Calculated properties

Q: What does r2SCAN give for Ca4CoNi2C5 (C2/m, monoclinic)?
A: The bulk modulus K is 83 GPa.

Q: What does r2SCAN give for Cd3ZnO4 (P-43m, cubic)?
A: The bulk modulus K is 117 GPa.